| crystal | space group | theory | E_f [eV per atom] |
|---|---|---|---|
| In3Al2As2NP2 | Cm | DFT-PBEsol | -0.31 |